Formula  Case  Functional  Remark  Bader charge of N (with the core hole, counting its charge) [e]  Adsorbate's gain of Bader electrons with the core hole (which overstates the charge transfer)
α-cristobalite SiO2(101) with 4.9 Si-CH3 per nm²  N atom (in N2O; bonded to N and O) of reacted N2O (turned into CH3N2O (with CH3 from the slab, on Si)), coverage 0.61 per nm²  r2SCAN on r2SCAN+rVV10 geometries  other products may be lower; less sure, as electrons probably drifted into a level that the hole pulls down  -0.22  0.41